CuAl₂S₄ [R3m], 2D form, 1 layer; PBE+D3(BJ); enthalpy of formation: -0.76 eV per atom
CdGeCl₆ [R3]; PBE+D3(BJ); enthalpy of formation: -0.99 eV per atom
RhAsSe₃ [C2/m]; rev-vdW-DF2; enthalpy of formation: -0.27 eV per atom
Y₂O₃ [R-3c]; WC (remark: doubtful: it includes the strain energy of another functional's geometry); enthalpy of formation: -3.62 eV per atom [experiment: Y2O3 (C): formation enthalpy -1905.3 kJ/mol (298 K)]
Ag₂NiSn [P4/nmm]; DFT (PBEsol); enthalpy of formation: -0.05 eV per atom
CuGaSSe [Cc]; DFT (PBE) (remark: doubtful: it includes the strain energy of another functional's geometry); enthalpy of formation: -0.51 eV per atom
SrCa2Ga3Ge3H3 [R3]; revPBE+D3(BJ); enthalpy of formation: -0.51 eV per atom
Na₃LiC₄ [Pmm2]; MACE-MPA-0+D3(BJ) (machine-learned potential); enthalpy of formation: 0.16 eV per atom